* cadmium thioaluminate (P$\bar{3}$m1, No. 164): r²SCAN+rVV10 crystallographic density D$_{x}$ 3.27 g cm⁻³, decomposition energy (negative if stable) 90 meV atom⁻¹, cohesive energy (E$_{coh}$) 4.08 eV/atom [lab value: CdAl2S4 (thiogallate, I-4): density 3.06 g/cm³]